Compound; Space group; Case; Theory; Work function [eV]
iridium platinum germanide (IrPtGe2); Pmn21; (100)-oriented surface, film 7.3 angstroms in thickness; DFT (LDA); 5.0